Computed values

When gold at the silver position (AuAg) (next to 7 Ag and 6 Cu) in Ag5 Cu3 (space group Pmm2) (1 in 20) is calculated with r2SCAN+SOC (remark: doubtful: it includes the strain energy of another functional's geometry), the substitution energy is -0.40 eV. We ran DFT-PBEsol on magnesium at the copper position (MgCu) in As2 Cu4 Sr1 (space group P42/mnm) (1 in 16) and found that its substitution energy is -0.52 eV. We ran r2SCAN+rVV10 on substitutional tungsten (WSi) in silicon (Si) (space group Ia-3) (1 in 64) and found that its substitution energy is 2.72 eV. We ran hybrid DFT (HSE06) on Pd substituting for Ga in alpha-Ga2O3 (space group R-3c) (1 in 16) and found that its substitution energy is 4.79 eV. When silver at the gold position (AgAu) in Au1 Ge1 Zn1 (space group F-43m) (1 in 8) is calculated with DFT (r2SCAN), the substitution energy is 0.85 eV. When aluminum at the antimony position (AlSb) (3-fold site) in As1 S2 Sb2 (space group C2/m) (1 in 12) is calculated with optB88-vdW (remark: doubtful: it includes the strain energy of another functional's geometry), the substitution energy is -0.37 eV. We ran r2SCAN+rVV10 on Li substituting for Co (site 1 of 2) in Co3Se4O10Cl2 (space group C2/m) (1 in 6) (remark: doubtful: it includes the strain energy of another functional's geometry) and found that its substitution energy is -1.46 eV. We ran SOGGA on silver at the copper position (AgCu) in Cu2 Ga1 Pt5 (space group Pbam) (1 in 8) (remark: doubtful: it includes the strain energy of another functional's geometry) and found that its substitution energy is 0.69 eV. When scandium at the titanium position (ScTi) in F5 Ga1 Ti1 (space group C2/c) (1 in 4) is calculated with hybrid DFT (HSE06) (remark: doubtful: it includes the strain energy of another functional's geometry), the substitution energy is -1.36 eV. We ran AM05 on rhodium at the silicon position (RhSi) in hexagonal molybdenum disilicide (1 in 18) (remark: doubtful: it includes the strain energy of another functional's geometry) and found that its substitution energy is 1.26 eV. When hafnium at the vanadium position (Hf_{V}) in Al1 Nb6 V1 (space group Pm-3) (1 in 4) is calculated with hybrid DFT (HSE06), the substitution energy is 0.28 eV. When zirconium at the tantalum position (ZrTa) (next to 3 Ge, 5 Si, 2 Ta and 2 Ti) in Ge3 Si5 Ta2 Ti6 (space group Pm) (1 in 4) is calculated with rev-vdW-DF2 (remark: doubtful: it includes the strain energy of another functional's geometry), the substitution energy is -0.76 eV. When nitrogen at the selenium position (NSe) (site 3 of 4) in 6R-tantalum diselenide (space group R3m) (1 in 16) is calculated with r2SCAN+D3(BJ), the substitution energy is 0.80 eV. When indium at the zinc position (InZn) in As1 La2 O2 Sb1 Zn2 (space group P4mm) (1 in 8) is calculated with DFT-PBEsol (remark: doubtful), the substitution energy is 1.02 eV. When indium at the mercury position (InHg) (site 3 of 3) in Hg3 S1 Se2 (space group Cc) (1 in 18) is calculated with DFT (LDA) (remark: doubtful), the substitution energy is -0.38 eV. When zirconium at the cobalt position (ZrCo) in L21 Co2FeSi (1 in 16) is calculated with DFT (r2SCAN), the substitution energy is 2.31 eV. We ran DFT (r2SCAN) on oxygen at the bromine position (OBr) in a sheet of Br1 Rh1 Te1 (1 in 12) and found that its substitution energy is 1.13 eV. We ran DFT-PBEsol on Te substituting for Bi (next to 3 Al and 1 Ga) in GaAlBi2 (space group R3m) (1 in 14) (remark: doubtful) and found that its substitution energy is -0.41 eV. We ran DFT (r2SCAN) on strontium at the barium position (SrBa) in Ba1 Bi3 Ti1 (space group P63/mmc) (1 in 6) and found that its substitution energy is 0.58 eV. When sulfur at the oxygen position (S_{O}) (site 2 of 3) in Hf1 O8 Sr1 V2 (space group C2/m) (1 in 32) is calculated with DFT (r2SCAN), the substitution energy is 2.27 eV. We ran DFT (r2SCAN) on P substituting for S (site 5 of 5) in MgZn7S5Se3 (space group P3m1) (1 in 15) and found that its substitution energy is 2.86 eV. When antimony at the gallium position (SbGa) in gallium arsenide (GaAs) (1 in 16) is calculated with SCAN+rVV10 (remark: doubtful: it includes the strain energy of another functional's geometry), the substitution energy is 2.64 eV. When antimony at the tin position (SbSn) in Ge1 O8 Si1 Sn2 (space group C2) (1 in 4) is calculated with DFT-PBEsol, the substitution energy is 1.38 eV. When silicon at the nitrogen position (SiN) in As1 Ga1 In1 N1 (space group Pmc21) (1 in 8) is calculated with PBEsol+D3(BJ) (remark: doubtful: it includes the strain energy of another functional's geometry), the substitution energy is 2.08 eV.